Computed values

scalar-relativistic LDA gives the lanthanum–tantalum neutral-atom pair in isolation (lowest electronic state found, relative to the separate atoms) (remark: not checked against measurements; lacks spin-orbit coupling, which matters here) a V(r = 1.1 Å) of 186.3 eV, a V(r = 1.2 Å) of 118.6 eV, a V(r = 1.3 Å) of 74.89 eV, a V(r = 1.4 Å) of 46.74 eV, a V(r = 1.5 Å) of 27.76 eV and a V(r = 1.6 Å) of 15.33 eV.

r²SCAN predicts that a Ga atom (with a share of the trapped electrons; neighbours O at 1.86, 1.88 and 1.88 Å; nearest metal In at 2.70 Å; 3.15 Å from the defect) at interstitial H (charge -1; as a hydroxyl; nearest metals In at 2.4 Å, In at 2.5 Å, Zn at 2.6 Å, Zn at 2.8 Å and Ga at 3.1 Å) in reduced-density amorphous InGaZnO4 (ρ = 5.24 g cm⁻³) (remark: a learned potential made the glass; metals trap two of the electrons, and in HSE06 such forms are almost never as stable as charge +1; includes a lasting rearrangement of the glass) has an increase in s-electron count within the atomic sphere relative to the same atom without the defect of 0.07.

LAK + defect scattering theory gives a substitutional W impurity at the Si site (W_Si) in cubic CoSi [P2_13] (remark: not checked against measurements; only the initial slope, as a whole at.% may add far less; may not be converged with the cell's size) a dρ_0/dc (c → 0) of 236 μΩ cm per at.%.

B3LYP-D4/C-PCM gives the third transition state in the aqueous cleavage of the Si-Si bond of Si(SiH3)2(OH)-SiH3 (a cluster model of silicon) by HF2⁻ (3 further explicit waters, etchant at 1 mol/L, associative path; at this point: 2 H transfers) a Si–Si_LG distance (LG: leaving group) of 4.023 angstrom and an absolute value of the imaginary frequency of 419 1/cm.